Formula & Symmetry & Case & Functional & Result \\
\hline
Ruddlesden-Popper Ba$_{2}$ZrO$_{4}$ & - & +2% uniaxial strain along [001] & HSE06 hybrid DFT & threshold energy for strong absorption (10 per micrometer) 5.701 eV; 589 nm reflectivity 10.64 %; refractive index at a wavelength of 589 nm 1.968; extinction coefficient at 589 nm 0.000; refractive index at a wavelength of 193 nm 2.663; extinction coefficient at 193 nm 0.587 \\
Cu$_{2}$B$_{2}$SSe$_{3}$ & C2, no. 5 & C2 order with 42% unlike pairs & HSE06 hybrid DFT & E$_{f}$ -0.29 eV atom⁻¹ \\